Formula & Symmetry & System & Theory & Remark & Result & experiment \\
\hline
cubic NbP (niobium phosphide) & Fm-3m & - & DFT (PBE) & - & mean density of states in a window of roughly ±0.2 eV centred on E_F 0.756 states/eV per atom; shear modulus (VRH average) 78.98 GPa; Young's modulus (Voigt–Reuss–Hill average) 205.3 GPa; second-order elastic constant C11 401.8 GPa; second-order elastic constant C12 55.33 GPa; second-order elastic constant C44 43.75 GPa & - \\
trigonal MgPb₂SSe₂ & P-3m1 & - & DFT (PBE) & - & compression modulus 53 GPa & - \\
rhombohedral ZnCl₂ (zinc dichloride) & R-3m & P = 1.5 GPa & PBE+D3(BJ) & - & theoretical direct band gap 4.309 eV & - \\
tetragonal K₂CuFeBr₆ & P4/mmm & - & MS2 & doubtful: it includes the strain energy of another functional's geometry & ΔH_f -1.02 eV atom⁻¹ & - \\
trigonal Sn₂SSe₃ & P3m1 & under biaxial strain of -2.25% in the (0001) plane & PET-OMat-S+D3(BJ) (machine-learned potential) & - & strain energy E_s 9.839 meV/atom; mean in-plane stress (negative in compression) -2.939 GPa & - \\
trigonal NbVN₂ & P3m1 & under biaxial strain of +1% in the (0001) plane & WC & - & mean density of states in a window of roughly ±0.2 eV centred on E_F 0.412 states/eV per atom & - \\
trigonal Ge₃Si₅ & P3m1 & - & PET-OMAD-S (machine-learned potential) & - & ΔH_f 0.01 eV atom⁻¹ & - \\
monoclinic Sn₄Ge₂Se₃Te₃ & P2/m & - & rVV10 & - & atomic volume 29.7 Å^3/atom & - \\
orthorhombic HfTi₃O₈ & Pmmm & uniaxially strained by +1.6% along [010] & PET-OMAD-S+D3(BJ) (machine-learned potential) & - & atomic volume 10.8 Å^3/atom & - \\
orthorhombic Pb₂SnCrS₆ & Amm2 & - & MACE-MPA-0 (machine-learned potential) & - & softest optical mode frequency at q = 0 (negative if unstable) -50.83 1/cm & - \\
BaSnO2Se & P4/mmm & on the lattice of BaSnO2S & DFT (PBE) & - & N(E_F) 0.149 states/eV per atom & - \\
trigonal LaAl₂Ge₂ & P-3m1 & under biaxial strain of +0.75% in the (0001) plane & PET-MAD-S 1.6 (machine-learned potential) & - & softest optical mode frequency at q = 0 (negative if unstable) 93.81 1/cm & - \\
hexagonal TaMoN₂ & P6₃/mmc & - & DFT (PBE) & - & ρ_calc 12.09 g/cc; mean nearest-neighbour distance 2.188 angstrom; unit cell dimension a 2.885 angstrom; unit cell dimension c 11.62 angstrom; average Ta-site bond length (6 nearest neighbors) 2.256 angstrom & - \\
triclinic Be₄I₅Br₃ & P1 & under biaxial strain of -0.5% in the (001) plane & r²SCAN+D3(BJ) & - & unit cell dimension a 6.887 angstrom; b-axis lattice constant 6.910 angstrom; unit cell dimension c 8.362 angstrom; ρ_calc 3.958 g/cc; mean nearest-neighbour distance 2.286 angstrom; shortest bond length from Br to its first coordination sphere 2.191 angstrom & - \\
silicon clathrate VIII & - & uniaxially strained by +3.6% along [001] & DFT (PBE) & - & ρ_calc 2.042 g/cc; mean nearest-neighbour distance 2.370 angstrom; shortest bond length from Si to its first coordination sphere 2.358 angstrom; maximum first-shell bond length around silicon 2.435 angstrom; average strain perpendicular to the loading direction -0.805 % & unstrained Si (phase not stated): density 2.33 g/cm³ (77 K) \\
monoclinic Al₃As₂Sb & Cm & - & DFT-LDA & doubtful & hole effective mass (harmonic mean over directions) 0.226 m_0 & - \\